First-principles data

With HSE03, we obtain for SrCaGe [P4/nmm] a computed band gap of 0.7 eV.

Calculations on neutral oxygen in an interstitial position (O_i) in SnTi2HfS8 [P2/m] (24-site supercell, all Δμ = 0 relative to the elemental phases) with rev-vdW-DF2 yield a formation energy of -1.3 eV.

Calculations on the double perovskite PtZnLa2O6(010) surface (thickness t = 8.6 Å) with hybrid DFT (HSE06) yield a computed smallest direct gap of 1.778 eV.

With DFT (r2SCAN), we obtain for MgCa2S3 [Immm] a computed band gap of 3.1 eV.

Calculations on Al2GaN2P [P3m1] with r²SCAN-L yield a density of states within about 0.4 eV of the Fermi level of 0.068 states/eV per atom.

Calculations on a chlorine-for-tellurium substitution (ClTe) in Hf5Te4 [I4/m] (1 of 12 replaced) with DFT (PBEsol) yield a density of states within about 0.4 eV of the Fermi level of 0.526 states/eV per atom.

Calculations on the MoHfO4(100) surface [Cmmm] (thickness t = 13.4 Å) with HSE12 yield a largest spin moment on one atom of 1.262 μB.

Calculations on a neutral missing iridium atom (VIr) in Cu2IrMg3 [P-3m1] (supercell of 48 atoms) with hybrid DFT (HSE06) yield a density of states within about 0.4 eV of the Fermi level of 0.262 states/eV per atom.